{"compound": "CsVBr3(11-20) surface", "space_group": "P63/mmc, hexagonal", "system": "slab thickness = 7.5 Å", "method": "SevenNet-l3i5 (machine-learned potential)", "remark": "not the ground state", "surface energy [J/m^2]": 0.07}
{"compound": "ordered Ga0.2Al0.8P(11-20) surface", "space_group": "R3m, rhombohedral", "system": "slab thickness = 7.7 Å", "method": "HSE03", "calculated energy band gap [eV]": 1.85}
{"compound": "NbWS2Te2", "space_group": "P-6m2", "system": "In substituting for W, 1 in 4", "method": "PET-OMat-S (machine-learned potential)", "remark": "doubtful: it includes the strain energy of another functional's geometry", "substitutional energy [eV]": 2.95}
{"compound": "α-Co(0001) surface", "space_group": "P63/mmc, hexagonal", "system": "slab thickness = 11.9 Å", "method": "EAM (force field)", "surface energy [J/m^2]": 1.97, "measured": "Co (β (HCP), P63/mmc): mean surface energy 2.1 J/m²"}
{"compound": "Pd4Ni2Si3", "space_group": "Amm2", "method": "r²SCAN", "volume per atom [A^3/atom]": 13.0}
{"compound": "Hf2ZrTiO8", "space_group": "Pm", "system": "neutral O vacancy (next to 2 Hf and 1 Ti), 24-atom cell, from the pure elements", "method": "GGA-PBEsol", "defect formation energy [eV]": 5.36}
{"compound": "1T-PtTe2", "system": "phosphorus substituting for tellurium, 1-in-18 replacement", "method": "GGA-PBE", "electronic density of states near the Fermi level (within about 0.4 eV) [states/eV per atom]": 0.371}
{"compound": "Nb2RhGa(110) surface", "space_group": "Pmmm, orthorhombic", "system": "slab thickness = 4.6 Å", "method": "GGA-PBEsol", "surface energy [J/m^2]": 1.95}